| Crystal | Space group | System | Functional | Result |
|---|---|---|---|---|
| Sc$_2$Cd intermetallic | I4/mmm | - | DFT-PBEsol | electronic density of states near the Fermi level (within about 0.2 eV) 1.589 states/eV per atom; mean Fermi velocity ⟨v$_F$⟩ 2.361 10⁵ m/s |
| ZrCrIr$_6$ intermetallic | P4/mmm | - | DFT-PBEsol | electronic density of states near the Fermi level (within about 0.2 eV) 0.679 states/eV per atom; spin polarization near the Fermi level 24.51 %; highest spin moment of any atom 0.890 μ_B |
| WRu$_3$ intermetallic | Imm2 | uniaxial strain ε = -4.5% along [001] | GAM | electronic density of states near the Fermi level (within about 0.2 eV) 0.832 states/eV per atom; mean Fermi velocity ⟨v$_F$⟩ 4.403 10⁵ m/s |
| AgCu$_4$NiSn$_2$ intermetallic | Pm | - | DFT (r2SCAN) | electronic density of states near the Fermi level (within about 0.2 eV) 0.366 states/eV per atom |